First-principles data

## trigonal Al₉CuMoW in P312, trigonal, neutral antisite Mo on the Al sublattice (Mo(Al)) (site 2 of 4), supercell of 36 atoms
DFT (r2SCAN) results
electronic density of states near the Fermi level (within about 0.4 eV): 0.376 states/eV per atom

## Hf4PtAu7Al4 in F-43m, far pair
DFT (r2SCAN) results
electronic density of states near the Fermi level (within about 0.4 eV): 0.286 states/eV per atom

## tetragonal CuRh₂Mo in I4/mmm, tetragonal
DFT (r2SCAN) results
length of lattice vector a: 3.871 angstrom
lattice parameter c: 7.291 angstrom
ρ_calc: 11.11 g cm⁻³
mean distance to the closest neighbouring atom: 2.659 angstrom
smallest interatomic separation: 2.659 angstrom

## tetragonal Y₄CS₃ in I4/mmm, tetragonal
DFT-PBEsol results
formation energy from the elements: -1.75 eV/atom

## Co2GeO4 in Fd-3m, neutral Co-on-Ge antisite, 28-atom cell, from the pure elements
DFT (r2SCAN) results
remark: doubtful: the run may have ended in a false, metastable or unconverged electronic or spin state
defect formation enthalpy ΔH_f: 1.39 eV

## hexagonal SnPdSc in P-62c, hexagonal
DFT (r2SCAN) results
remark: doubtful
electronic density of states near the Fermi level (within about 0.4 eV): 0.389 states/eV per atom

## monoclinic CaP₄ in P2₁/c, monoclinic
HISS results
calculated minimum direct band gap: 2.059 eV
hole effective mass (harmonic mean over directions): 0.625 m0

## trigonal PbLaSbO₆ in P312, trigonal, neutral H interstitial defect (Hᵢ), supercell of 27 atoms
r2SCAN+rVV10 results
calculated widest band gap in the vicinity of the Fermi level: 1.697 eV
calculated energy of the lowest unoccupied state relative to the highest occupied state: 0.079 eV

## Sr2Mn2SnO8 in C2/m, (110) surface, 15.5 Å film
hybrid DFT (HSE06) results
largest on-site spin moment: 2.752 Bohr magnetons

## CdZnS2 in Cm
hybrid DFT (HSE06) results
average volume per atom: 22.6 Å^3/atom

## rhombohedral Ni₃MnTe₃Se in R3m, rhombohedral
optB86b-vdW results
remark: doubtful: it includes the strain energy of another functional's geometry
ΔH_mix relative to MnNi₃Se₄ (P-43m) and MnNi₃Te₄ (P-43m): -5.598 meV atom⁻¹

## orthorhombic MoWS₄ in Cmm2, orthorhombic, two-dimensional structure, 3-layer-thick film
DFT (LDA) results
IP: 5.53 eV

## hexagonal MoMgN₂ in P6₃/mmc, hexagonal, Zn on the Mo site (Zn(Mo)), site fraction 1/8
vdW-DF-cx results
remark: doubtful
M_tot per cell: 0.349 Bohr magnetons
largest on-site spin moment: 0.078 Bohr magnetons

## monoclinic AlCu₆Ag₅ in Cm, monoclinic, neutral vacant Ag site (Va(Ag)) (next to 7 Ag and 6 Cu), supercell of 36 atoms
r2SCAN+D3(BJ)-ATM results
electronic density of states near the Fermi level (within about 0.4 eV): 0.274 states/eV per atom

## GaAl7P4As4 in P1, neutral Al vacancy (site 6 of 7), 32-atom cell, from the pure elements
MACE-MPA-0 (machine-learned potential) results
defect formation enthalpy ΔH_f: 3.54 eV

## trigonal SrSiV₂O₈ in P-3, trigonal
PET-OMat-S (machine-learned potential) results
average volume per atom: 14.0 Å^3/atom

## tetragonal GaIn₃P₂As₂ in P-4m2, tetragonal, neutral vacant P site (Va(P)) (next to 2 Ga and 2 In), 32-atom supercell, referenced to the pure elements
DFT-PBEsol results
defect formation enthalpy ΔH_f: 2.36 eV

## scheelite-type yttrium orthovanadate in I4₁/a, tetragonal, Te on the vanadium site (Te(V)), site fraction 1/4
hybrid DFT (HSE06) results
calculated widest band gap in the vicinity of the Fermi level: 1.750 eV
calculated energy of the lowest unoccupied state relative to the highest occupied state: 1.552 eV
M_tot per cell: 1 Bohr magnetons
largest on-site spin moment: 0.264 Bohr magnetons
experiment: undoped YVO4 (I41/amd): band gap 3.8 eV

## trigonal Hf₂Se₃Te in P3m1, trigonal, neutral vacant Se site (Va(Se)) (site 4 of 6), 36-atom supercell, referenced to the pure elements
rMS-RPBEl results
remark: doubtful: it includes the strain energy of another functional's geometry
defect formation enthalpy ΔH_f: 3.38 eV

## monoclinic Al₇InN₈ in Cm, monoclinic
hybrid DFT (HSE06) results
calculated widest band gap in the vicinity of the Fermi level: 4.529 eV
calculated energy of the lowest unoccupied state relative to the highest occupied state: 4.529 eV

## triclinic niobia (Nb₂O₅) in P-1, triclinic, Al on the Nb site (Al(Nb)), site fraction 1/8
DFT-PBEsol results
remark: doubtful: it relaxed to a cell whose proportions differ from the given one's by over 8%
M_tot per cell: 2 Bohr magnetons
largest on-site spin moment: 0.966 Bohr magnetons

## tetragonal Ti₃ZrN₄ in I4/mmm, tetragonal, (100) surface, film thickness 4.3 Å
DFT (r2SCAN) results
γ_surf: 1.47 J m-2

## monoclinic Zn₅Au₆Mg in C2/m, monoclinic, neutral N interstitial defect (Nᵢ), 24-atom supercell, referenced to the pure elements
vdW-DF-cx results
remark: doubtful: it includes the strain energy of another functional's geometry
defect formation enthalpy ΔH_f: 1.89 eV

## monoclinic BeMgSe₂ in Cm, monoclinic, (010) surface, film thickness 7.7 Å
hybrid DFT (HSE06) results
calculated minimum direct band gap: 4.012 eV

## tetragonal AlNaSe₂ in I4/mcm, tetragonal, (100) surface, film thickness 7.5 Å
hybrid DFT (HSE06) results
calculated minimum direct band gap: 3.526 eV

## tetragonal InZr₆Hf in P4/mmm, tetragonal, neutral vacant Zr site (Va(Zr)) (next to 4 Hf and 8 Zr), supercell of 32 atoms
DFT (r2SCAN) results
mean outward displacement of first-shell atoms from the defect site: -0.002 angstrom
max. displacement of host atoms: 0.023 angstrom

## tetragonal PtRu in P4/mmm, tetragonal, (110) surface, film thickness 7.6 Å
r2SCAN+rVV10 results
remark: doubtful: it includes the strain energy of another functional's geometry
γ_surf: 2.97 J m-2

## tetragonal Zn₂AgZr in P4/mmm, tetragonal, Cu on the Zn site (Cu(Zn)), site fraction 1/16
DFT (r2SCAN) results
length of lattice vector a: 3.128 angstrom
lattice parameter c: 6.873 angstrom
average of the 13 shortest interatomic distances from the doping site: 2.923 angstrom
relative change in volume per atom: -0.457 %

## MnAu2Al in P4/mmm, Re substituting for Mn, 1 in 8
PET-OMat-S (machine-learned potential) results
remark: not the ground state
substitution energy: 1.91 eV

## SrAgIn in P-62m, (10-10) surface, 6.7 Å film
DFT (r2SCAN) results
work function Φ: 2.53 eV

## Nb3TiC2Ge2 in P3m1
optB88-vdW results
electronic density of states near the Fermi level (within about 0.4 eV): 0.476 states/eV per atom

## CaIrO3-type magnesium metagermanate, Pt on the Ge site (Pt(Ge)), site fraction 1/6
hybrid DFT (HSE06) results
substitution energy: 3.35 eV